LAK on r²SCAN geometries predicts that an O atom (bonded to 2 In, 1 Ga and 1 Zn; to 2 In and 2 Zn without the defect; 2.67 Å from the defect) at interstitial H (charge -1; as H on metal; nearest metals In at 1.9 Å, Zn at 1.9 Å, Zn at 2.5 Å, In at 3.2 Å and In at 3.3 Å) in amorphous InGaZnO$_{4}$ generated with a cooling rate of 3 K/ps (remark: such values missed their lab check; a learned potential made the glass; usually not the lowest form at this charge; includes a lasting rearrangement of the glass; the sign means little, as η is near 1) has a quadrupole coupling C_Q of ¹⁷O of 1.17 MHz.